Compound; Case; Theory; Remark; Result
OH⁻ attack on a Ga(OH)₂(H₂O)-AsH₂ cluster representing GaAs with Ga–As bond rupture in aqueous medium; 1 M etchant, +2 explicit H2O, hydrolytic cleavage; LC-ωPBE-D3(BJ)/SMD//B3LYP-D4; "this method missed its lab check; includes the metal's uptake of water; the metal may hold too few waters"; "reactant-complex free energy at 25 °C, referenced to the free reactants -54.4 kJ mol⁻¹; free energy of activation for step 1 (Ga-As bond rupture with Ga-O bond formation) relative to the separate reactants at 25 °C 37.8 kJ mol⁻¹; Gibbs energy of the intermediate relative to the separated reactants (with the bond broken and no new group other than water on the metal, 25 °C) 17.8 kJ/mol; ΔG‡(TS2, H transfer) measured from the separated reactants at 25 °C 17.4 kJ mol⁻¹; Gibbs energy ΔG of the post-reactive complex relative to the reactants at infinite separation (25 °C) -53.9 kJ mol⁻¹"
gaseous triethylaluminium (AlEt3); Al atom (bonded to 3 C), one molecule in free space; HSE06 ΔSCF on r2SCAN+rVV10 geometries; "its lab check passed, but lacked some of these elements; its calibration, in a metal, may not carry over"; Al 2p3/2 BE (vs. E_vac, one-point calibration to experiment) 78.88 eV
gas-phase reaction Mo(NEtMe)5 → MoH(NEtMe)4 + MeN=CHMe; -; ωB97M(2)//PBE0-D3(BJ); not checked against measurements; Δ‡H at 298 K (one step) 111.9 kJ mol⁻¹
neutral B atom interacting with a neutral Tc atom in vacuum; lowest-energy spin-unrestricted solution found; scalar-relativistic LDA; unlike r2SCAN's; net unpaired electron count at an internuclear distance of 0.9 Å 0.00
2D NbOCl₂ (monolayer, NbOI₂ prototype); uniform polarization reversal at fixed lattice; PBEsol; not checked against measurements; switching barrier 19.62 meV per 8-atom cell
acetic acid adsorbed on bare monoclinic ZrO2(-111); coverage 0.75 per nm², intact; r2SCAN+rVV10; at best metastable, as a reacted form is lower in r2SCAN+rVV10; "surface preparation energy (distortion to the adsorption geometry) 1.04 eV; adsorbate distortion energy 2.39 eV; E_int between the deformed adsorbate and surface -5.04 eV; nonlocal dispersion contribution to the adsorption energy -0.35 eV"
Ge-doped polar orthorhombic ZrO₂ (Pca2₁) with Ge on 9.38% of cation sites; fully relaxed, one Zr₂₉Ge₃O₆₄ SQS, lowest unconstrained polarization switching pathway found for 32 f.u.; PBEsol; "not checked against measurements; the polar phase is strongly distorted; the path passes a structure below both polar states"; polarization reversal barrier 2.5 meV per formula unit
polar orthorhombic (Pca21) Hf0.5Zr0.5O2 with Gd on 3.12% of the cation sites, Ga on 3.12% of the cation sites and compensating vacancies on 1.56% of the O sites; stress-free, one quasi-random Hf15Zr15GdGaO63 cell, single domain, axis 1 the long one and 3 along the polarization as counted from fluorite; r2SCAN+rVV10; not checked against measurements; "stress-form piezoelectric constant (e33) -1.27 C/m²; stress-form piezoelectric constant (e31) -1.21 C/m²; stress-form piezoelectric constant (e32) -1.47 C/m²; stress-form piezoelectric constant (e15) -0.12 C/m²; stress-form piezoelectric constant (e24) 0.78 C/m²"